{"compound": "Sr₂GaSi₃", "space_group": "No. 156", "method": "phonons alone in PBEsol, at 300 K", "electronic mean free path ℓ at T = 300 K [nm]": 3.8}
{"compound": "ThCo2Ge2", "space_group": "P4/nmm", "method": "DFT-r2SCAN", "magnetization M [μ_B/atom]": 0.00}
{"compound": "Zn2SeCl2", "space_group": "I-4m2", "method": "r²SCAN+D4", "heat of formation [eV/atom]": -1.16}
{"compound": "KAuPo₂", "space_group": "No. 127", "method": "r²SCAN+rVV10", "crystal density [g/cm^3]": 7.87, "energy relative to competing phases [meV atom⁻¹]": 43, "cohesive energy of the solid [eV/atom]": 2.84}
{"compound": "LiReO4·H2O", "space_group": "P-1", "method": "DFT-r2SCAN", "heat of formation [eV/atom]": -1.67, "experiment": "LiReO4(H2O) (phase not stated): formation enthalpy = -324.9 kcal/mol, or -1.565 eV/atom (298 K)"}
{"compound": "Zr₃Cu₄Ge₂", "space_group": "No. 189", "method": "DFT-r2SCAN", "magnetization M [μ_B/atom]": 0.00}
{"compound": "NbOBr₂", "space_group": "No. 5", "system": "gap: HSE06, wavelength: 589, thickness: 500", "method": "r²SCAN+rVV10 with independent particles and HSE06's gap", "high-frequency dielectric constant ε_∞ in the independent-particle approximation": 5.64}
{"compound": "TlI₅", "space_group": "No. 2", "method": "derived from perturbation theory for the dielectric response (r²SCAN)", "in-plane optical anisotropy Δn": 1.553}
{"compound": "UZr₂C₃", "space_group": "No. 71", "method": "DFT-r2SCAN", "cell volume per atom [Å^3/atom]": 13.8}
{"compound": "CrSe", "space_group": "No. 131", "method": "r²SCAN+rVV10", "largest local moment [μB]": 3.52, "μ_0M_s [T]": 0.99, "E(lowest non-FM order) − E(FM) [meV per magnetic atom]": 3, "experiment": "CrSe (phase not stated): ordered moment = 2.9 μB (for Cr, in the basal plane, only the component perpendicular to c; non-collinear umbrella structure, total moment is larger, neutron diffraction)"}
{"compound": "ordered Mg₀.₅Hg₀.₅Se", "space_group": "No. 115", "method": "r²SCAN+rVV10", "maximum eigenvalue of the hole effective-mass tensor [m_e]": 1.07, "energy separation between the highest and second-highest valence bands at the VBM k-point [eV]": 0.00, "minimum energy separation to the next conduction band for states near the CBM [eV]": 2.62, "minimum VB1–VB2 splitting over states near the VBM [eV]": 0.00}
{"compound": "CsNaHfO3", "space_group": "I4mm", "method": "DFT-r2SCAN", "electronic contribution to the dielectric constant": 3.43, "min ω_opt(Γ) [cm^-1]": 87, "ω_max(Γ) with LO–TO splitting [cm^-1]": 756, "average polar-mode frequency ⟨ω⟩ [cm^-1]": 187, "ionic part of the dielectric constant (ε_s − ε_∞)": 6.8}
{"compound": "Al₂S₃", "space_group": "No. 167", "method": "DFT-r2SCAN", "crystal density [g/cm^3]": 2.89, "cohesive energy of the solid [eV/atom]": 4.42, "experiment": "density = 2.36 g/cm³ (γ); Al2S3 (P61): cohesive energy = 4.59 eV per atom (heats of formation)"}
{"compound": "CsCl-type ZrCo", "method": "DFT-r2SCAN", "largest local moment [μB]": 1.50, "μ_0M_s [T]": 0.35, "magnitude of the spin polarization at the Fermi level [%]": 56}
{"compound": "Li2AlB4", "space_group": "R-3m", "method": "r²SCAN+rVV10", "cell volume per atom [Å^3/atom]": 10.3}
{"compound": "KMg₂BiTe", "space_group": "No. 107", "system": "temperature: 300", "method": "r²SCAN+rVV10", "cutoff MFP giving half of the total lattice thermal conductivity at 300 K by the BTE with the r2SCAN meta-GGA [nm]": 12.1}
{"compound": "In₂MoS₂", "space_group": "No. 156", "method": "r²SCAN+rVV10", "heat of formation [eV/atom]": -0.57}
{"compound": "Li₃VO₄", "space_group": "No. 215", "method": "DFT-r2SCAN", "hydrostatic charge constant (d_h) [pC/N]": 0.0, "largest shear component of the piezoelectric tensor d_ij [pC/N]": 6.7, "maximum thickness-shear electromechanical coupling coefficient k² [%]": 3.9}
{"compound": "Cd(OH)Br", "space_group": "No. 62", "method": "DFT-r2SCAN", "heat of formation [eV/atom]": -1.16}
{"compound": "LaBr₄O₂(ClO₂)", "space_group": "No. 1", "method": "r²SCAN+rVV10", "min ω_opt(Γ) [cm^-1]": 36, "ω_max(Γ) with LO–TO splitting [cm^-1]": 805}
{"compound": "LiYSe₂", "space_group": "No. 8", "method": "r²SCAN+rVV10", "heat of formation [eV/atom]": -1.95}
{"compound": "In4Ga3Se3", "space_group": "P-3", "system": "wavelength: 633, thickness: 10", "method": "r²SCAN+rVV10, for the best-conducting or the mean polarisation", "remark": "above a zero of ε1 at 3.15 eV that is too damped to count", "lowest plasmon energy (best-conducting or mean polarization) [eV]": 13.98}
{"compound": "Mn3SeS2", "space_group": "Immm", "method": "r²SCAN+rVV10", "heat of formation [eV/atom]": -1.02}
{"compound": "Mo2H3", "space_group": "P-3m1", "method": "isotropic Eliashberg theory in PBEsol", "superconducting transition temperature from isotropic Eliashberg theory [K]": 0.5}